Computed values

- tetragonal AlMoReO6 (space group P4_2nm, No. 102): HSE06 hybrid DFT theoretical energy band gap 0.13 eV